Calculated properties

Within vdW-DF-C09, BS (Fmm2, orthorhombic) is found to have a calculated smallest direct gap of 3.137 eV. HgI (I4/mmm, tetragonal) (under biaxial strain of -2% in the (001) plane) was studied in GW (G0W0 from r²SCAN), where its calculated smallest direct gap equals 3.063 eV.